Calculated properties

N on O's site (1.4 Å outside the electrode's outer plane; nearest its centre are N at 0.0 Å, Mo at 2.1 Å and Mo at 2.1 Å) in a stack of Mo(110)-electrode/monoclinic HfO2(010)/Mo(110)-electrode structure was studied in PBEsol on r2SCAN geometries (remark: atoms' shifts narrowly missed their lab check; one small model of the interface), where its initial-state contribution to the defect-induced Mo 3d binding-energy shift ΔEB of an individual atom 2.1 Å from the defect center (algebraically lower of 2 distinct shifts at that distance) equals -0.18 eV, its defect-induced ΔEB(Mo 3d) (initial state, one atom 2.1 Å from the defect center, higher of 2 distinct values there) equals -0.02 eV, its initial-state contribution to the defect-induced Hf 4f binding-energy shift ΔEB of an individual atom 2.2 Å from the defect center (algebraically lower of 2 distinct shifts at that distance) equals -0.18 eV, its defect-induced ΔEB(Hf 4f) (initial state, one atom 2.2 Å from the defect center, higher of 2 distinct values there) equals -0.02 eV, its initial-state contribution to the defect-induced Mo 3d binding-energy shift of an atom 2.3 Å from the defect's center equals 0.31 eV and its initial-state contribution to the defect-induced O 1s binding-energy shift ΔEB of an individual atom 2.7 Å from the defect center (algebraically lower of 2 distinct shifts at that distance) equals -0.03 eV.